Computed values

1. bulk diffusion of Au in fcc Cu: GGA-PBEsol (remark: the same calculation in r2SCAN missed its lab check) E(substitutional Au) − E(most stable Au state there) 0.00 eV, excess energy of the Au_Cu–V_Cu defect complex over the most favorable Au state there 1.10 eV